Calculated properties

Calculations on Rb2Pt3USe6 [Fmmm] with r2SCAN+rVV10 yield an electron density of states mass of 2.7 m_e, an effective density of conduction states at 300 K of 1.1e+20 per cm³, a distance to the next conduction band of its spin of 0.04 eV, a distance to the conduction bottom of the other spin of 0.49 eV, a hole mass of 2.8 m_e and a hole density of states mass of 1.6 m_e. With r2SCAN+rVV10, we obtain for CsCuAuBr6 [P1] an electron density of states mass of 9.5 m_e, an effective density of conduction states at 300 K of 7.4e+20 per cm³, a distance to the next conduction band of its spin of 0.33 eV, a distance to the conduction bottom of the other spin of 0.37 eV, a hole mass of 5.4 m_e and a hole density of states mass of 5.5 m_e. With r²SCAN, we obtain for monoclinic ScSeO₄ [Pc] an electron density of states mass of 2.7 m_e, an effective density of conduction states at 300 K of 1.1e+20 per cm³, a distance to the next conduction band of 0.07 eV, a hole mass of 5.7 m_e, a hole density of states mass of 6.9 m_e and an effective density of valence states at 300 K of 4.5e+20 per cm³. With r²SCAN, we obtain for rhombohedral LiCa₂IO₆ [R3̄] an electron density of states mass of 0.93 m_e, an effective density of conduction states at 300 K of 2.3e+19 per cm³, a distance to the next conduction band of 2.67 eV, a hole mass of 3.2 m_e, a hole density of states mass of 7.7 m_e and an effective density of valence states at 300 K of 5.4e+20 per cm³. With r2SCAN+rVV10, we obtain for tetragonal K₂CaMgSb₂ [P4̄m2] an electron density of states mass of 0.21 m_e, an effective density of conduction states at 300 K of 2.4e+18 per cm³, a distance to the next conduction band of 0.43 eV, a hole mass of 2.0 m_e, a hole density of states mass of 13 m_e and an effective density of valence states at 300 K of 1.1e+21 per cm³. With r²SCAN, we obtain for orthorhombic KCd(OCN)₃ [Pnma] an electron density of states mass of 0.78 m_e, an effective density of conduction states at 300 K of 1.7e+19 per cm³, a distance to the next conduction band of 0.06 eV, a hole mass of 19 m_e, a hole density of states mass of 20 m_e and an effective density of valence states at 300 K of 2.2e+21 per cm³. Calculations on RbICl6 [C2/c] with r2SCAN+rVV10 yield an electron density of states mass of 4.7 m_e, an effective density of conduction states at 300 K of 2.6e+20 per cm³, a distance to the next conduction band of 0.06 eV, a hole mass of 1.8 m_e, a hole density of states mass of 1.6 m_e and an effective density of valence states at 300 K of 5.1e+19 per cm³. Calculations on rhombohedral Na₂LiAsBr₆ [R3] with r2SCAN+rVV10 yield an electron density of states mass of 11 m_e, an effective density of conduction states at 300 K of 9.2e+20 per cm³, a distance to the next conduction band of 0.01 eV, a hole mass of 5.6 m_e, a hole density of states mass of 13 m_e and an effective density of valence states at 300 K of 1.2e+21 per cm³. Calculations on orthorhombic Na₃POSe₃ [Cmc2₁] with r²SCAN yield an electron density of states mass of 0.52 m_e, an effective density of conduction states at 300 K of 9.3e+18 per cm³, a distance to the next conduction band of 0.13 eV, a hole mass of 3.0 m_e, a hole density of states mass of 5.3 m_e and an effective density of valence states at 300 K of 3.1e+20 per cm³. Calculations on KBBr4 [Pmn21] with r2SCAN+rVV10 yield an electron density of states mass of 2.2 m_e, an effective density of conduction states at 300 K of 7.9e+19 per cm³, a distance to the next conduction band of 0.09 eV, a hole mass of 2.8 m_e, a hole density of states mass of 5.2 m_e and an effective density of valence states at 300 K of 2.9e+20 per cm³. Calculations on monoclinic Cs₂Ge₂Se₅ [C2/c] with r2SCAN+rVV10 yield an electron density of states mass of 0.47 m_e, an effective density of conduction states at 300 K of 8.2e+18 per cm³, a distance to the next conduction band of 0.07 eV, a hole mass of 4.1 m_e, a hole density of states mass of 5.5 m_e and an effective density of valence states at 300 K of 3.3e+20 per cm³. With r2SCAN+rVV10, we obtain for MgZnSe2 [P3m1] an electron density of states mass of 0.16 m_e, an effective density of conduction states at 300 K of 1.7e+18 per cm³, a distance to the next conduction band of 1.78 eV, a hole mass of 1.2 m_e, a hole density of states mass of 2.1 m_e and an effective density of valence states at 300 K of 7.4e+19 per cm³. With r2SCAN+rVV10, we obtain for monoclinic NaTl₂InBr₄ [P2/m] an electron density of states mass of 0.46 m_e, an effective density of conduction states at 300 K of 7.8e+18 per cm³, a distance to the next conduction band of 0.00 eV, a hole mass of 0.34 m_e, a hole density of states mass of 0.34 m_e and an effective density of valence states at 300 K of 4.9e+18 per cm³. Calculations on monoclinic C₂₂H₁₂S₄ [C2/c] with r2SCAN+rVV10 yield an electron density of states mass of 2.6 m_e, an effective density of conduction states at 300 K of 1.1e+20 per cm³, a distance to the next conduction band of 0.17 eV, a hole mass of 9.8 m_e, a hole density of states mass of 5.2 m_e and an effective density of valence states at 300 K of 3e+20 per cm³. With r2SCAN+rVV10, we obtain for (NH4)2BeF4 [Pnma] an electron density of states mass of 0.56 m_e, an effective density of conduction states at 300 K of 1.1e+19 per cm³, a distance to the next conduction band of 1.30 eV, a hole mass of 26 m_e, a hole density of states mass of 25 m_e and an effective density of valence states at 300 K of 3.1e+21 per cm³. Calculations on NaNbO3 [Pna21] with r²SCAN yield an electron density of states mass of 1.4 m_e, an effective density of conduction states at 300 K of 4.3e+19 per cm³, a distance to the next conduction band of 0.00 eV, a hole mass of 4.0 m_e, a hole density of states mass of 8.6 m_e and an effective density of valence states at 300 K of 6.3e+20 per cm³. Calculations on monoclinic manganese(II) hydrogen sulfate (Mn(HSO₄)₂) [P2₁/c] with r2SCAN+U yield an electron density of states mass of 0.56 m_e, an effective density of conduction states at 300 K of 1.1e+19 per cm³, a distance to the next conduction band of its spin of 0.19 eV, a hole mass of 11 m_e, a hole density of states mass of 12 m_e and an effective density of valence states at 300 K of 9.9e+20 per cm³. Calculations on orthorhombic Cs₂VBr₅Cl [Fmm2] with r2SCAN+U+rVV10 yield an electron density of states mass of 1.4 m_e, an effective density of conduction states at 300 K of 4.4e+19 per cm³, a distance to the next conduction band of its spin of 0.17 eV, a distance to the conduction bottom of the other spin of 0.92 eV, a hole mass of 1.5 m_e and a hole density of states mass of 2.7 m_e. Calculations on monoclinic NaLi₅Cl₆ [C2/m] with r²SCAN yield an electron density of states mass of 0.47 m_e, an effective density of conduction states at 300 K of 8e+18 per cm³, a distance to the next conduction band of 0.58 eV, a hole mass of 2.1 m_e, a hole density of states mass of 8.2 m_e and an effective density of valence states at 300 K of 5.9e+20 per cm³. With r²SCAN, we obtain for orthorhombic LaCuMg₂Se₄ [Cmcm] an electron density of states mass of 0.43 m_e, an effective density of conduction states at 300 K of 7e+18 per cm³, a distance to the next conduction band of 0.40 eV, a hole mass of 1.2 m_e, a hole density of states mass of 1.7 m_e and an effective density of valence states at 300 K of 5.6e+19 per cm³. Calculations on K4CePr3S8 [R-3m] with r2SCAN+rVV10 yield an electron density of states mass of 1.0 m_e, an effective density of conduction states at 300 K of 2.5e+19 per cm³, a distance to the next conduction band of its spin of 0.00 eV, a distance to the conduction bottom of the other spin of 0.03 eV, a hole density of states mass of 16 m_e and an effective density of valence states at 300 K of 1.7e+21 per cm³. With r²SCAN, we obtain for Sr2Bi2O5 [P21/c] an electron density of states mass of 1.1 m_e, an effective density of conduction states at 300 K of 2.9e+19 per cm³, a distance to the next conduction band of 0.81 eV, a hole mass of 1.3 m_e, a hole density of states mass of 1.3 m_e and an effective density of valence states at 300 K of 3.6e+19 per cm³. Calculations on monoclinic strontium chromate (SrCrO₄) [P2₁/c] with r²SCAN yield an electron density of states mass of 21 m_e, an effective density of conduction states at 300 K of 2.4e+21 per cm³, a distance to the next conduction band of 0.00 eV, a hole mass of 6.9 m_e, a hole density of states mass of 6.4 m_e and an effective density of valence states at 300 K of 4.1e+20 per cm³. With r²SCAN, we obtain for monoclinic Rb₂Mg₂TeO₆ [C2/m] an electron density of states mass of 0.48 m_e, an effective density of conduction states at 300 K of 8.3e+18 per cm³, a distance to the next conduction band of 2.15 eV, a hole mass of 5.3 m_e, a hole density of states mass of 5.5 m_e and an effective density of valence states at 300 K of 3.2e+20 per cm³.